Simulation summary

Si$_{27}$C$_{18}$O$_{45}$H$_{54}$ model of porous organosilicate glass (SiCOH) with two methyls for every three silicon atoms, reaction Si-O + HCl → Si-Cl + H-O of one molecule with one Si-O bond, for a single Si–O bond of 1.62 Å chosen as representative, the attacked Si having 3 O and 1 C nearest neighbours and the leaving O having 2 Si subtending 141°, molecule adjacent prior to reaction
functional: r²SCAN+rVV10
remark: the glass is a bond-switching model
Bader charge on Si at the site of attack: 3.15 e
QTAIM charge of the leaving O atom: -1.63 e
net Bader charge on the reacting molecule's Cl: -0.39 e
net atomic charge of the transferred H from Bader analysis: 0.37 e

hydrogenated amorphous silicon carbonitride (SiCN:H) with 39% H (modelled as Si36N22C28H54), reaction Si-N + NH3 → Si-NH2 + H-N of one molecule with one Si-N bond, at one 1.77 Å bond picked as typical, with the attacked Si bonded to 1 N and 3 C, and the leaving N to 3 Si at angles of 113° and 119° to the bond, before the molecule comes
functional: r²SCAN+rVV10
remark: the glass is a bond-switching model
Bader charge on Si at the site of attack: 2.87 e
QTAIM charge of the leaving N atom: -2.33 e

hydrogenated amorphous SiC with 42 atomic percent hydrogen (simulated as Si$_{40}$C$_{44}$H$_{60}$), reaction Si-CH3 + H2O → Si-OH + CH4 of one molecule with one Si-CH3 bond, at one 1.85 Å bond picked for a low transition state, with the attacked Si bonded to 4 C, and the leaving C to 3 H and 1 Si at angles of 105°, 111° and 116° to the bond, at the transition state
functional: r²SCAN+rVV10
remark: the glass is a bond-switching model
Bader charge on Si at the site of attack: 2.79 e
QTAIM charge of the leaving C atom: -0.58 e
net Bader charge on the reacting molecule's O: -1.32 e
net atomic charge of the transferred H from Bader analysis: 0.43 e

a-SiO$_{2}$, reaction Si-O + HBr → Si-Br + H-O of one molecule with one Si-O bond, molecule-free starting geometry, one bond chosen for a low-lying saddle point: length 1.64 Å, target Si attached to 4 O, departing O attached to 2 Si at 128° relative to the bond
functional: r²SCAN+rVV10
remark: a learned potential made the glass
Bader charge on Si at the site of attack: 3.26 e
QTAIM charge of the leaving O atom: -1.62 e